Computed values

When Br substituting for Cl (BrCl) (4-fold site) in RbBeCl3 (rubidium beryllium chloride) in C2/m (sublattice concentration 1/18) is calculated with r2SCAN+SOC (remark: doubtful: it includes the strain energy of another functional's geometry), the ΔE_sub is 0.52 eV.

When La substituting for Sr (LaSr) in LiSrP (lithium strontium phosphide) in P-6m2 (sublattice concentration 1/8) is calculated with optPBE-vdW (remark: doubtful: it includes the strain energy of another functional's geometry), the ΔE_sub is -0.06 eV.

When Se substituting for I (SeI) (site 2 of 4) in MoI3 (molybdenum iodide) in Pmmn (sublattice concentration 1/24) is calculated with r2SCAN+rVV10 (remark: doubtful: the cell may not be fully relaxed), the ΔE_sub is 0.83 eV.

We ran HSE06 on Se substituting for O (SeO) in tetragonal CuRh2O4 (sublattice concentration 1/16) (remark: doubtful: it includes the strain energy of another functional's geometry) and found that its ΔE_sub is 1.93 eV.

We ran vdW-DF2 on Al substituting for Sn (AlSn) (site 1 of 2) in intermetallic Ba2AuSn3 in Fmmm (sublattice concentration 1/12) (remark: doubtful: it includes the strain energy of another functional's geometry) and found that its ΔE_sub is -0.21 eV.

We ran HSE06 on Au substituting for Rh (AuRh) in intermetallic Zr6RhSn in Pm-3 (sublattice concentration 1/4) (remark: doubtful: it includes the strain energy of another functional's geometry) and found that its ΔE_sub is -0.22 eV.

When Nb substituting for Pa (NbPa) in fluorite PaO2 (sublattice concentration 1/8) is calculated with r²SCAN, the ΔE_sub is 4.40 eV.

We ran LDA on Se substituting for O (SeO) (next to 3 Cd and 1 Zn) in ordered Cd0.5Zn0.5O in R3m (sublattice concentration 1/16) (remark: doubtful: it includes the strain energy of another functional's geometry) and found that its ΔE_sub is 2.97 eV.

When Cd substituting for Au (CdAu) in intermetallic YbAu4 in C2/m (sublattice concentration 1/24) is calculated with HSE06 (remark: doubtful: it includes the strain energy of another functional's geometry), the ΔE_sub is -0.10 eV.

When Ru substituting for Nb (RuNb) in KNbO3 (potassium niobium oxide) in P4mm (sublattice concentration 1/8) is calculated with optB88-vdW (remark: doubtful: it includes the strain energy of another functional's geometry), the ΔE_sub is 7.10 eV.

When Se substituting for P (SeP) (next to 6 Ti) in ordered Hf0.25Ti0.75As0.5P0.5 in P3m1 (sublattice concentration 1/8) is calculated with LDA (remark: doubtful: it includes the strain energy of another functional's geometry), the ΔE_sub is 0.43 eV.

When Ag substituting for Cu (AgCu) in intermetallic Pd5AuCu2 in I4/mmm (sublattice concentration 1/8) is calculated with PBEsol, the ΔE_sub is 0.19 eV.

We ran HSE06 on Al substituting for Ga (AlGa) (site 2 of 5) in intermetallic Y2PdGa7 in P-4m2 (sublattice concentration 1/28) and found that its ΔE_sub is -0.03 eV.

We ran HSE06 on potassium at the rubidium position in CsRbBr$_{2}$F$_{2}$ in I4mm, #107 (1 in 5) and found that its ΔE_sub is 0.02 eV.

We ran HSE06 on Sr substituting for Ca (SrCa) in CaPd2Sb (calcium palladium antimonide) in Pnma (sublattice concentration 1/8) and found that its ΔE_sub is 0.04 eV.

When Ni substituting for Pd in PtPdSi in Pnma (1 in 8) is calculated with r2SCAN+rVV10 (remark: doubtful: it includes the strain energy of another functional's geometry), the ΔE_sub is 0.79 eV.

We ran PBEsol on Tl substituting for Al (TlAl) in Nb3Al2C (niobium aluminum carbide) in P4132 (sublattice concentration 1/8) and found that its ΔE_sub is 1.45 eV.

When Se substituting for Bi (SeBi) in Sc2SbBi in Pbcm (sublattice concentration 1/8) is calculated with LDA (remark: doubtful: it includes the strain energy of another functional's geometry), the ΔE_sub is -1.71 eV.

When Cu substituting for Hf in Hf2Si in I4/mcm (1 in 16) is calculated with PBEsol, the ΔE_sub is 2.58 eV.

We ran PBEsol on Ta substituting for Zr (TaZr) in ZrPd7As2 (zirconium palladium arsenide) in I4/mmm (sublattice concentration 1/5) and found that its ΔE_sub is 1.62 eV.

When Cu substituting for Co (CuCo) in Y2CoPtC (yttrium cobalt platinum carbide) in P4/mmm (sublattice concentration 1/6) is calculated with MACE-MPA-0 (machine-learned potential), the ΔE_sub is 1.17 eV.

When Sn substituting for Cu (SnCu) in CuAlTe2 (copper aluminum telluride) in I-42d (sublattice concentration 1/10) is calculated with PBEsol+D3(BJ) (remark: doubtful: it includes the strain energy of another functional's geometry), the ΔE_sub is 2.18 eV.

When Zr substituting for Cu in CuInTe2 in I-42d (1 in 8) is calculated with r2SCAN+D3(BJ)-ATM (remark: doubtful), the ΔE_sub is 0.73 eV.

We ran PBEsol on Br substituting for O in CuO in P42/mmc (1 in 16) (remark: doubtful: a missing or small moment may come from starting with too little spin, or none) and found that its ΔE_sub is 2.53 eV.